| Crystal | System | Functional | Remark | Result |
|---|---|---|---|---|
| the intermediate in the aqueous cleavage of the Si-O bond of Si(CH3)2(OH)-OSiH3 (a cluster model of a low-k organosilicate) by HF with H3PO4 | 3 further explicit waters, etchant at 1 mol/L, its parts already together, associative path; at this point: adduct | ωB97M-V/SMD//B3LYP-D4 | - | Si–O(leaving group) Wiberg bond index 0.67; IAO partial charge of the central Si 1.71 e; leaving O atom charge (IAO) -0.99 e; Si-F Wiberg bond order (new bond) 0.50 |
| beryllium- and germanium-codoped wurtzite GaN, with 12.5% and 12.5% of cation sites occupied, respectively | σ = 0, monodomain, single SQS configuration, Ga36Be6Ge6N48 | DFT-LDA | the same calculation in r2SCAN+rVV10 missed its lab check | d33 piezoelectric coefficient 2.4 pm/V; d31 piezoelectric coefficient -1.3 pm/V; d15 piezoelectric coefficient -2.8 pm/V; d33,f piezo coefficient of a clamped thin film (c-axis direction) 1.74 pm/V |
| As vacancy with added H near the interface of Al2O3 on GaAs(001) terminated by arsenic | 0.7 Å deep in GaAs, interface 1, top As-terminated GaAs(001)/Al2O3 interface | HSE | one site in one model; includes a wider rearrangement of the stack; the defect moves or rebonds away from this site; its depth differs with its charge; not checked against measurements | energy released on binding a free H atom, with the defect in charge state -1 both before and after 2.82 eV; Eb vs. free H atom (EF = Ev + Eg/2 in GaAs, > 0 if bound) 3.03 eV; energy cost of removing the bound H as a free atom with EF at the conduction band edge of GaAs 2.82 eV |
| bare TiN(100) | surface Ti atom (bonded to 5 N, and to N of the adsorbate; 0.2 Å above the adsorbate-free surface's top heavy atom) beside the adsorbed product of the step SiH3(NiPr2) → SiH3* + NiPr2*, coverage 0.86 per nm² | r2SCAN on r2SCAN+rVV10 geometries | the product may have lower forms | net Bader charge of the titanium atom in the ground state 1.98 e; Bader charge of Ti with the core hole (hole charge included) 1.60 e |